Simulation summary

1. Li2V2P6O18·14H2O (P1): r²SCAN+U theoretical energy band gap 2.63 eV
2. ZnHfSi2 (P42/mmc, No. 131): DFT-r2SCAN magnetization M 0.00 μB per atom
3. MgCo (P4/nmm): DFT-r2SCAN G-modulus 55 GPa, modulus of elasticity 132 GPa
4. TaHf2MnN5 (Cm, No. 8): DFT-r2SCAN magnetization M 0.00 μB per atom